{"compound": "Ba2MgSnS5", "space_group": "#36", "method": "r²SCAN+rVV10 and r²SCAN", "stiffness coefficient c44 [GPa]": 19.1, "stiffness coefficient c55 [GPa]": 24.3, "stiffness coefficient c66 [GPa]": 26.3}
{"compound": "YAgTeSe", "space_group": "#4", "method": "r²SCAN+rVV10 and r²SCAN", "stiffness coefficient c46 [GPa]": -0.2}
{"compound": "SrAu2SiSe4", "space_group": "#23", "method": "r²SCAN+rVV10 and r²SCAN", "stiffness coefficient c44 [GPa]": 6.6, "stiffness coefficient c55 [GPa]": 15.8, "stiffness coefficient c66 [GPa]": 8.5}
{"compound": "chalcopyrite Ga2AsP", "method": "r2SCAN meta-GGA", "stiffness coefficient c11 [GPa]": 130, "stiffness coefficient c12 [GPa]": 55.2, "stiffness coefficient c13 [GPa]": 55.5, "stiffness coefficient c33 [GPa]": 129, "stiffness coefficient c44 [GPa]": 66.8, "stiffness coefficient c66 [GPa]": 66.5}
{"compound": "LiAsSe2", "space_group": "#9", "method": "r2SCAN meta-GGA", "stiffness coefficient c44 [GPa]": 11.2, "stiffness coefficient c55 [GPa]": 19.1, "stiffness coefficient c66 [GPa]": 12.6, "stiffness coefficient c15 [GPa]": 0.6, "stiffness coefficient c25 [GPa]": 0.8, "stiffness coefficient c35 [GPa]": -8.0}
{"compound": "ZnBeS2", "space_group": "#8", "method": "r2SCAN meta-GGA", "stiffness coefficient c46 [GPa]": 12.2}
{"compound": "NiP2Se6", "space_group": "#5", "method": "r²SCAN+rVV10 and r²SCAN", "stiffness coefficient c11 [GPa]": 79.0, "stiffness coefficient c12 [GPa]": 22.9, "stiffness coefficient c13 [GPa]": 5.4, "stiffness coefficient c22 [GPa]": 80.3, "stiffness coefficient c23 [GPa]": 5.6, "stiffness coefficient c33 [GPa]": 32.5}
{"compound": "MgIn2SnO6", "space_group": "R3", "method": "r2SCAN meta-GGA", "stiffness coefficient c11 [GPa]": 296, "stiffness coefficient c12 [GPa]": 138, "stiffness coefficient c13 [GPa]": 98.8, "stiffness coefficient c33 [GPa]": 232, "stiffness coefficient c44 [GPa]": 73.5, "stiffness coefficient c14 [GPa]": 10.5}
{"compound": "Ba2LaInS5", "space_group": "Cmc21", "method": "r²SCAN+rVV10 and r²SCAN", "stiffness coefficient c11 [GPa]": 98.1, "stiffness coefficient c12 [GPa]": 26.7, "stiffness coefficient c13 [GPa]": 34.6, "stiffness coefficient c22 [GPa]": 29.2, "stiffness coefficient c23 [GPa]": 28.7, "stiffness coefficient c33 [GPa]": 59.8}
{"compound": "CuV3O8", "space_group": "#8", "method": "PBEsol+U", "stiffness coefficient c46 [GPa]": 2.6}
{"compound": "low-cristobalite AlPO4", "space_group": "C2221", "method": "r2SCAN meta-GGA", "stiffness coefficient c44 [GPa]": 53.5, "stiffness coefficient c55 [GPa]": 56.0, "stiffness coefficient c66 [GPa]": 19.6}
{"compound": "BaSn3O4", "space_group": "P-62c", "method": "r2SCAN meta-GGA", "stiffness coefficient c11 [GPa]": 52.3, "stiffness coefficient c12 [GPa]": 30.9, "stiffness coefficient c13 [GPa]": 19.8, "stiffness coefficient c33 [GPa]": 135, "stiffness coefficient c44 [GPa]": 33.9}
{"compound": "K2Ca2(CO3)3", "space_group": "#146", "method": "r2SCAN meta-GGA", "stiffness coefficient c11 [GPa]": 69.4, "stiffness coefficient c12 [GPa]": 38.9, "stiffness coefficient c13 [GPa]": 38.8, "stiffness coefficient c33 [GPa]": 79.6, "stiffness coefficient c44 [GPa]": 27.1, "stiffness coefficient c14 [GPa]": -5.0}
{"compound": "Ga3AsSe3", "space_group": "#8", "method": "r²SCAN+rVV10 and r²SCAN", "stiffness coefficient c11 [GPa]": 98.0, "stiffness coefficient c12 [GPa]": 13.2, "stiffness coefficient c13 [GPa]": 22.0, "stiffness coefficient c22 [GPa]": 110, "stiffness coefficient c23 [GPa]": 28.5, "stiffness coefficient c33 [GPa]": 88.1}
{"compound": "NbSb3(PO4)6", "space_group": "#146", "method": "r2SCAN meta-GGA", "stiffness coefficient c15 [GPa]": -6.7}
{"compound": "barium aluminum borate difluoride (BaAl(BO3)F2)", "space_group": "#190", "method": "r2SCAN meta-GGA", "stiffness coefficient c11 [GPa]": 165, "stiffness coefficient c12 [GPa]": 78.9, "stiffness coefficient c13 [GPa]": 41.3, "stiffness coefficient c33 [GPa]": 97.7, "stiffness coefficient c44 [GPa]": 42.5}
{"compound": "BaPtIrO6", "space_group": "#149", "method": "r²SCAN and HSE06", "stiffness coefficient c11 [GPa]": 182, "stiffness coefficient c12 [GPa]": 106, "stiffness coefficient c13 [GPa]": 65.8, "stiffness coefficient c33 [GPa]": 111, "stiffness coefficient c44 [GPa]": 34.5, "stiffness coefficient c15 [GPa]": -12.4}
{"compound": "Na3Sr3GaP4", "space_group": "#186", "method": "r²SCAN+rVV10 and r²SCAN", "stiffness coefficient c11 [GPa]": 75.8, "stiffness coefficient c12 [GPa]": 26.6, "stiffness coefficient c13 [GPa]": 21.8, "stiffness coefficient c33 [GPa]": 85.3, "stiffness coefficient c44 [GPa]": 26.7}
{"compound": "Ag3PS4", "space_group": "Pmn21", "method": "r2SCAN meta-GGA", "stiffness coefficient c11 [GPa]": 65.2, "stiffness coefficient c12 [GPa]": 46.5, "stiffness coefficient c13 [GPa]": 25.1, "stiffness coefficient c22 [GPa]": 80.4, "stiffness coefficient c23 [GPa]": 49.0, "stiffness coefficient c33 [GPa]": 44.3}
{"compound": "BaSrMo2O8", "space_group": "#119", "method": "r2SCAN meta-GGA", "stiffness coefficient c11 [GPa]": 112, "stiffness coefficient c12 [GPa]": 20.7, "stiffness coefficient c13 [GPa]": 35.9, "stiffness coefficient c33 [GPa]": 144, "stiffness coefficient c44 [GPa]": 17.7, "stiffness coefficient c66 [GPa]": 2.2}
{"compound": "strontium hydroxide chloride (Sr(OH)Cl)", "space_group": "#186", "method": "r2SCAN meta-GGA", "stiffness coefficient c11 [GPa]": 71.6, "stiffness coefficient c12 [GPa]": 32.9, "stiffness coefficient c13 [GPa]": 23.0, "stiffness coefficient c33 [GPa]": 61.3, "stiffness coefficient c44 [GPa]": 14.1}
{"compound": "VS3O9", "space_group": "#9", "method": "r²SCAN+U and HSE06", "stiffness coefficient c46 [GPa]": -5.6}
{"compound": "Ag2HgSiSe3S", "space_group": "#8", "method": "r²SCAN+rVV10 and r²SCAN", "stiffness coefficient c46 [GPa]": -1.3}
{"compound": "Be4Si2O7(OH)2", "space_group": "#36", "method": "r2SCAN meta-GGA", "stiffness coefficient c44 [GPa]": 95.8, "stiffness coefficient c55 [GPa]": 59.3, "stiffness coefficient c66 [GPa]": 64.8}
{"compound": "BiMg2AlO6", "space_group": "#146", "method": "r2SCAN meta-GGA", "stiffness coefficient c15 [GPa]": -16.0}
{"compound": "VRe2O9", "space_group": "#36", "method": "r²SCAN+U+rVV10 and HSE06", "stiffness coefficient c11 [GPa]": 109, "stiffness coefficient c12 [GPa]": 29.4, "stiffness coefficient c13 [GPa]": 22.2, "stiffness coefficient c22 [GPa]": 52.5, "stiffness coefficient c23 [GPa]": 16.7, "stiffness coefficient c33 [GPa]": 54.3}
{"compound": "gallium orthovanadate (GaVO4)", "space_group": "#82", "method": "r2SCAN meta-GGA", "stiffness coefficient c11 [GPa]": 31.6, "stiffness coefficient c12 [GPa]": -15.7, "stiffness coefficient c13 [GPa]": 6.4, "stiffness coefficient c33 [GPa]": 38.8, "stiffness coefficient c44 [GPa]": 4.5, "stiffness coefficient c66 [GPa]": 12.9}
{"compound": "indium metaphosphate (InP3O9)", "space_group": "#9", "method": "r2SCAN meta-GGA", "stiffness coefficient c11 [GPa]": 114, "stiffness coefficient c12 [GPa]": 37.0, "stiffness coefficient c13 [GPa]": 19.7, "stiffness coefficient c22 [GPa]": 107, "stiffness coefficient c23 [GPa]": 32.7, "stiffness coefficient c33 [GPa]": 70.8}
{"compound": "SeS", "space_group": "C2", "method": "r²SCAN+rVV10 and r²SCAN", "stiffness coefficient c11 [GPa]": 17.3, "stiffness coefficient c12 [GPa]": 2.0, "stiffness coefficient c13 [GPa]": 14.2, "stiffness coefficient c22 [GPa]": 31.5, "stiffness coefficient c23 [GPa]": -1.7, "stiffness coefficient c33 [GPa]": 20.6}
{"compound": "LiFeSiO4", "space_group": "#7", "method": "r²SCAN+U and HSE06", "stiffness coefficient c11 [GPa]": 104, "stiffness coefficient c12 [GPa]": 26.4, "stiffness coefficient c13 [GPa]": 35.6, "stiffness coefficient c22 [GPa]": 86.1, "stiffness coefficient c23 [GPa]": 45.2, "stiffness coefficient c33 [GPa]": 226}
{"compound": "LaHfF7", "space_group": "P21", "method": "r2SCAN meta-GGA", "stiffness coefficient c46 [GPa]": 2.0}
{"compound": "ScGeNbO6", "space_group": "P42nm", "method": "r2SCAN meta-GGA", "stiffness coefficient c11 [GPa]": 284, "stiffness coefficient c12 [GPa]": 179, "stiffness coefficient c13 [GPa]": 146, "stiffness coefficient c33 [GPa]": 481, "stiffness coefficient c44 [GPa]": 98.1, "stiffness coefficient c66 [GPa]": 213}